DFT results

Compound	Space group	Case	Method	Remark	Ionization potential [eV]
Sr2CaBN3	P4/mmm	(110) surface, 13.0 Å film	HISS	-	3.1
BiBrSe	-	isolated sheet	r²SCAN	doubtful	6.8
Ag$_2$BaS$_2$SiTe$_2$(100) surface	C2	10.7-Å-thick slab	HSE	-	5.8
ordered In$_{0.4}$Al$_{0.6}$P(100) surface	C2	17.8-Å-thick slab	HSE	-	5.1
BiInSb$_2$Se$_6$	Cm	isolated sheet, 2 ML	HSE06+D3	doubtful	5.6
CoI$_2$O$_6$(100) surface	P2$_1$	10.8-Å-thick slab	r2SCAN+rVV10	-	5.6
AuKSe(010) surface	Cmcm	16.3-Å-thick slab	optB86b-vdW	-	4.5
Cd$_2$MgO$_3$(010) surface	Cc	5.2-Å-thick slab	HSE	-	6.4
ordered Mg$_{0.2}$Zn$_{0.8}$S$_{0.8}$Se$_{0.2}$(100) surface	Imm2	7.7-Å-thick slab	HSEsol	-	6.6
Cl$_6$CoLiRb$_2$(11$\bar{2}$0) surface	P$\bar{3}$m1	6.8-Å-thick slab	r²SCAN	-	6.5
In3Ga2As4Sb	Cm	(010) surface, 4.2 Å film	vdW-DF3-opt2	-	5.2
ordered In$_{0.4}$Ga$_{0.4}$Al$_{0.2}$As(100) surface	I$\bar{4}$m2	8.2-Å-thick slab	HSE12s+SOC	-	5.4
Br$_6$Cs$_2$Mn(110) surface	Fm$\bar{3}$m	11.2-Å-thick slab	HSE	-	7.0
Cs$_2$F$_6$NaTi(110) surface	Fm$\bar{3}$m	9.3-Å-thick slab	HISS	doubtful: this k-mesh is coarse for a metal	5.3
Br$_6$InRh	C2	isolated sheet, 2 ML	sX-LDA	-	7.8
S$_3$Sn$_2$	-	neutral Sn-on-S antisite defect (3-fold site) in a sheet, calculated in a cell of 30 atoms	HSE	doubtful	5.5
Ag2TlAsS4	I222	(100) surface, 10.0 Å film	HISS	doubtful: the cells may differ in a second way, such as a distortion that only some of them made, so their differences needn't come from the stated change	6.2
ClOPu(100) surface	P4/nmm	3.9-Å-thick slab	r²SCAN	-	3.9
ordered In$_{0.5}$Ga$_{0.5}$F$_3$(11$\bar{2}$0) surface	R$\bar{3}$	12.9-Å-thick slab	HISS	-	12.2
Br$_3$In$_2$P$_3$Si$_2$	-	isolated sheet	HLE16	doubtful	7.2
InSb$_2$Se(010) surface	P$\bar{1}$	14.0-Å-thick slab	BLYP	-	4.4
CdO$_3$Sn(010) surface	P2$_1$/m	6.5-Å-thick slab	GGA-PBEsol	-	6.4
LiCaGaN2	P21/c	(010) surface, 13.8 Å film	MS1	-	3.9
K$_2$PdS$_2$(100) surface	Immm	7.2-Å-thick slab	SCAN+rVV10	-	3.1